When a neutral missing scandium atom (site 3 of 3) in Zn4CuSc5 (P4/mmm) (40-atom cell) is calculated with MVS, the electronic density of states near the Fermi level (within about 0.4 eV) is 0.675 states/eV per atom.
When iron at the cobalt position in Heusler AlCo2Ti (Fm-3m) (1 in 16) is calculated with PBEsol, the electronic density of states near the Fermi level (within about 0.4 eV) is 0.581 states/eV per atom, the degree of spin polarisation around E_F is 36.36 %, the net spin magnetisation per cell is 6.697 Bohr magnetons and the largest local magnetic moment (spin contribution) is 0.557 Bohr magnetons.
When hafnium at the niobium position (next to 12 Al) in Al10Nb3Ti3 (Cmmm) (1 in 6) is calculated with SOGGA, the electronic density of states near the Fermi level (within about 0.4 eV) is 0.552 states/eV per atom.
We ran HSE06 on a neutral missing yttrium atom in Pt2RhY (P4/mmm) (32-atom cell) and found that its electronic density of states near the Fermi level (within about 0.4 eV) is 0.701 states/eV per atom.
When Co substituting for Fe in LaFeCN (P4/nmm) (1 in 8) is calculated with PBEsol, the electronic density of states near the Fermi level (within about 0.4 eV) is 0.368 states/eV per atom.
We ran MGGAC on Sn5Ge9 (Imm2) and found that its electronic density of states near the Fermi level (within about 0.4 eV) is 0.028 states/eV per atom.
When tin at the germanium position (next to 2 Ge, 2 Ni and 4 Pd) in NiPd3Ge4 (Pm) (1 in 16) is calculated with r2SCAN+SOC, the electronic density of states near the Fermi level (within about 0.4 eV) is 0.287 states/eV per atom.
We ran r2SCAN on a neutral missing germanium atom in RhSrGe2Si (I4mm) (25-atom cell) and found that its electronic density of states near the Fermi level (within about 0.4 eV) is 0.405 states/eV per atom.